Compound; Space group; Method; Bulk modulus [GPa]
C6H5BrN2O; P21/c; r²SCAN+rVV10; 13